[PBEsol on HSE06 geometries] AlN, Mg_Al–Mg_Al complex, charge -1, spin 1/2, about Cs symmetry, nucleus: Al with 4 N at 1.85 to 1.90 Å, 2.95 Å from the atom with the most spin (remark: the isotropic part lacks core polarization): a_iso(²⁷Al) = 0.32 MHz, ²⁷Al anisotropic hyperfine constant b (A∥ = a + 2b) = 0.34 MHz
[r2SCAN on HSE06 geometries] alpha-Al2O3 (#167), Y_Al–C_Al complex, charge +2, spin 1/2, about C1 symmetry, nucleus: Al with 5 O at 1.80 to 1.95 Å, 1.85 Å from the atom with the most spin (remark: the isotropic part lacks core polarization): a_iso(²⁷Al) = -15.7 MHz, ²⁷Al anisotropic hyperfine constant b (A∥ = a + 2b) = 0.70 MHz